Calculations on Re on Sn's site in rutile SnO2 (space group P42/mnm) with r2SCAN meta-GGA yield a closest rhenium–oxygen distance, charge state +2 of 1.91 Å, a displacement of Re from the lattice site in charge state +2 of 0.00 Å, a closest rhenium–oxygen distance, charge state +1 of 1.96 Å, a displacement of Re from the lattice site in charge state +1 of 0.00 Å, a closest rhenium–oxygen distance, charge state 0 of 2.04 Å and a displacement of Re from the lattice site in charge state 0 of 0.00 Å.